## 4H-SiC in P63mc, H_i–Si_C complex, at a hexagonal (h) C lattice site, total spin moment 0 μB in the +1 charge state and 1 μB in the 0 charge state, a metastable rather than ground state in the +1 charge state
r2SCAN meta-GGA results
remark: one charge is never the lowest (negative U); from an extrapolated curve; such values missed their lab check
Franck–Condon relaxation energy in charge state 0 after a vertical transition from charge state +1: 1.50 eV

## single Ni atom adsorbed on the Au(111) surface at a biaxial tensile strain of 1.5%
transition-state theory on PBEsol with r²SCAN+rVV10's prefactor results
remark: not checked against measurements; the prefactor is assumed, and may be tenfold off
per-path rate constant for adatom exchange with a surface atom at 25 °C: 0.079 s⁻¹
per-path rate constant for adatom exchange with a surface atom at 100 °C: 44 s⁻¹
per-path rate constant for adatom exchange with a surface atom at 250 °C: 59000 s⁻¹
per-path rate constant for adatom exchange with a surface atom at 400 °C: 3.2e+06 s⁻¹

## H2O2/a-Al2O3 (7.2 F nm⁻²), undissociated, 0.90 molecules/nm²
RPBE-D3//r²SCAN+rVV10 results
remark: not checked against measurements; one small patch, and a learned potential made the glass; the surface is metastable, as it has a lower form; a bond of the surface opens
adsorption energy E_ads (negative = exothermic): -1.10 eV

## ordered Hf0.5Zr0.5O2 in Pc, Ta_Hf–Si_Hf complex, polar orthorhombic phase, Hf and Zr in alternate (001) planes, charge 0, spin 1/2, about C1 symmetry, nucleus: O with 1 Ta at 2.06 Å, 1 Hf at 2.12 Å and 1 Zr at 2.13 Å, 2.06 Å from the atom with the most spin
PBEsol on HSE06 geometries results
remark: this charge is never the stable one
isotropic ¹⁷O hyperfine constant A_iso: 4.00 MHz
¹⁷O dipolar hyperfine coupling T (A∥ = a_iso + 2T): -2.16 MHz
¹⁷O CQ: 1.84 MHz
spin density integrated over the atom's Voronoi cell: 0.034 electrons

## step in which adsorbed Rh(CH2CHCH2)3 and adsorbed O react to give adsorbed Rh(CH2CHCH2)2 and adsorbed CH2CH(CH2)O on Rh(100)
harmonic transition-state theory on optB88-vdW//rev-vdW-DF2 results
remark: the same calculation in rev-vdW-DF2 missed its lab check on barriers; the barrier may be far too high, as the path may not begin at the reactant's lowest pose; the path may not begin at the reactant's pose; DFT didn't follow the whole path
log10 of the reverse reaction rate per site in s⁻¹ at unit coverages and 300 °C: 3.0

## cubic Cu in Fm-3m, Mo_Cu–Ti_Cu defect pair, separated by 4.41 Å, their lattice sites by 4.37 Å, 2 host atoms adjacent to both, 108-site supercell
r2SCAN meta-GGA results
local magnetic moment on Mo: 0.01 μ_B
local magnetic moment on Ti: 0.00 μ_B

## Ge(111):Cl, reaction GeCl2(g) + Cl* → GeCl3* (insertion in a surface bond) at a surface Ge atom, 1.25 nm² supercell
HSE06-D3(BJ)//r²SCAN+rVV10 with a ωB97M-V cluster correction results
remark: not checked against measurements
activation barrier relative to the adsorbed state: 1.21 eV
ETS − E(separated reactants): 0.83 eV
reverse activation energy: 0.97 eV
overall energy barrier (largest rise from any state to a later one): 1.21 eV

## Ga-Zn-O in the amorphous phase (Ga:Zn at. ratio 1:5), Zn atom (bonded to 4 O; 3.75 Å from the defect) at an O vacancy (charge 0; the missing O was bonded to 4 Zn; nearest metals Zn at 1.3 Å, Zn at 1.7 Å, Zn at 1.8 Å, Zn at 2.9 Å and Zn at 3.5 Å)
r2SCAN meta-GGA results
remark: such values missed their lab check; a learned potential made the glass; the sign means little, as η is near 1
zinc-67 quadrupolar coupling C_Q: 20.1 MHz
EFG asymmetry parameter η: 0.93

## the reaction NH3* + Cl* → NH2* + HCl* on Al-terminated Ni2Al3(10-11)
harmonic transition-state theory on RPBE//rev-vdW-DF2 results
remark: a lower minimum lies just before the saddle
200 °C forward rate constant per site at unit coverages, log10(k/s⁻¹): -4.2
300 °C forward rate constant per site at unit coverages, log10(k/s⁻¹): -1.4
400 °C forward rate constant per site at unit coverages, log10(k/s⁻¹): 0.6

## cubic TaC, V_Ta–Ni_Ta complex, in the lowest-energy configuration along its migration path
r2SCAN meta-GGA results
remark: a rival form or path lies close; not checked against measurements
lowest eigenvalue of the elastic dipole tensor (positive for lattice expansion): -10.4 eV
P2, elastic dipole tensor eigenvalue with P1 ≤ P2 ≤ P3 (positive for expansion): -4.8 eV
elastic dipole tensor, max. principal value (> 0 for expansion): -1.5 eV

## iridium(ethylcyclopentadienyl)(cyclo-CH2CH2CHCHCH2CHCHCH) adsorbate on the Ir(100) surface
optB88-vdW//rev-vdW-DF2 results
remark: the same calculation in rev-vdW-DF2 missed its lab check; an adsorbate's ring lies on the surface, and has nearly left its metal
formation energy (reference species: Ir(s), CH4(g), H2(g)): 11.26 eV

## ZnF2 in its bulk form in P42/mnm, etch reaction ZnF2(s) + 2 CH3COOH(g) → Zn(CH3COO)2(g) + 2 HF(g)
RPBE//r²SCAN+rVV10 results
remark: only r2SCAN+rVV10 has a lab check's verdict
energy of the overall reaction per atom removed: 1.08 eV

## bare InAs(110), etch step *AsH + HF(g) → F (on 1 In) + *AsH-H (HF splitting its H-F bond; once the site has reacted with 1 HF), 1.57 nm² cell
HSE06-D3(BJ)//r²SCAN+rVV10 results
remark: not checked against measurements
adsorption energy ΔE_ads of the unreacted species (more negative = more strongly bound): -1.08 eV

## a Si vacancy near the interface of Al2O3 on 4H-SiC(0001), 0.8 Å into the 4H-SiC from interface 1, the Si face, (0001), of 4H-SiC against Al2O3, at a site bonded to 3 C + 1 O
HSE06 hybrid DFT results
remark: one site in one model; a metastable level; the defect moves or rebonds away from this site; includes a wider rearrangement of the stack; not converged with the cell's size; this method missed its lab check
thermodynamic transition level ε(-2/-3) relative to the 4H-SiC valence band maximum: 0.75 eV
-2/-3 defect level measured down from the conduction-band bottom of 4H-SiC: 2.39 eV
(-2/-3) charge transition level above the a-Al2O3 VBM: 2.35 eV
CTL (-2/-3) depth below the a-Al2O3 CBM: 3.09 eV

## zinc-doped GaAlAs2 (P-4m2) with [Zn_Ga] = 1.4×10²¹ cm⁻³ (12.5% of that sublattice), long-range-ordered alloy, regularly spaced neutral dopants, constrained to the pristine r2SCAN cell, no SO coupling
LAK on r²SCAN geometries results
remark: not checked against measurements
number of mobile holes per impurity atom: 1

## quartz (SiO2) in P3221, P_Si–Mg_Si complex, spin state with total moment 0 μB for defect charge +1 and 1 μB for defect charge 0, metastable form of the defect at charge 0
DD-r²SCAN results
remark: it has rearranged away from the named sites; a lower electronic state was found; one vibration describes it poorly; such barriers missed their lab check, and real ones can be far lower
Marcus activation energy for electron capture by the defect in charge state +1: 0.47 eV
classical thermal barrier for hole capture from the 1D configuration-coordinate model, starting charge state 0: 0.64 eV
Marcus barrier for valence-band hole capture by the 0 charge state: 0.29 eV

## the aqueous cleavage of the Si-N bond of SiF3-N(CH3)2 (a cluster model of SiCN) by HF, 3 further explicit waters, etchant at 1 mol/L, associative path
ωB97M-V/SMD//B3LYP-D4 results
remark: this method missed its lab check; no saddle was found, so a constrained structure stands in for it
E_elec rel. to isolated reactants (TS4, Si-N breaking): -83.9 kJ mol⁻¹

## gas-phase MoF5⁺ production via e⁻ + MoF5(NiPr2) → MoF5⁺ + NiPr2 + 2e⁻
r²SCAN-D4//ωB97X-D3(BJ) results
remark: not checked against measurements
thermochemical onset at 0 K: 11.86 eV

## bare Mo(110) surface, band of the C-H stretch of CH3 bonded to Mo and Si (the 3rd highest in wavenumber of 3 such; one mode per cell) at the reacting site before the step F* + SiMe3* → SiMe3F (earlier: SiMe3F dissociates at its bond to F), 1.1 nm² surface cell
GGA-PBEsol results
remark: such values missed their lab check in r2SCAN+rVV10
harmonic normal-mode frequency: 2428 cm⁻¹

## zinc-blende InP, Pt_i center, defect conc. 1E20/cm³, charge 0
PBEsol (partly with r²SCAN force constants) + T-matrix and Boltzmann transport results
remark: the same calculation in r2SCAN missed its lab check; from a small supercell, whose images affect the defect strongly; rough, as an atom is too loosely held to be harmonic
phonon thermal conductivity at 200 K: 13.9 W/(m·K)
phonon thermal conductivity at 400 K: 9.13 W/(m·K)
phonon thermal conductivity at 600 K: 6.89 W/(m·K)

## the aqueous cleavage of the Ge-Ge bond of Ge(GeH3)(OH)2-GeH3 (a cluster model of germanium) by HF2⁻, 3 further explicit waters, etchant at 1 mol/L, an alternative to the lowest path found, associative path
PBE0-D3(BJ)/SMD//B3LYP-D4 results
remark: this method missed its lab check; ωB97M-V's barriers for Ge and SiGe are far above those from measured etch rates
maximum Gibbs energy rise from the reactants or any minimum to a later transition state at 25 °C: 116.5 kJ mol⁻¹

## Zn_5 on θ-TaN(0001) terminated by 1 ML NH at the next N sites, before reaction with the surface
r²SCAN+rVV10 results
remark: this method missed its lab check; a larger cell may hold a lower, longer shape; the program warned about an electronic state; the slab's magnetism may be an artefact; an idealized termination
E(heaped or upright) − E(flat-lying): -0.98 eV

## rock-salt PbSe, Cu_Pb center
DD-RSH-CAM results
remark: this method missed its lab check
maximum stable charge state: 0.00 e
minimum stable charge q_min: -1 e

## amorphous 5:1:6 indium-gallium-zinc oxide, O atom (bonded to 2 In and 2 Ga; 3.59 Å from the defect) at interstitial H (charge -1; as a hydroxyl; nearest metals In at 2.7 Å, Zn at 2.7 Å, Ga at 2.8 Å, Zn at 2.8 Å and Zn at 3.3 Å)
r2SCAN meta-GGA results
remark: not checked against measurements; a learned potential made the glass; it may ionize in a larger cell; metals trap two of the electrons, and in HSE06 such forms are almost never as stable as charge +1; without the cell's charged background, about 0.2 eV higher per unit of positive charge; with the core hole its sign may differ
initial-state contribution to the O 1s binding energy shift from the average over O atoms in the defect-free film: 0.59 eV
initial-state ΔBE(O 1s) vs. the same atom without the defect: -0.34 eV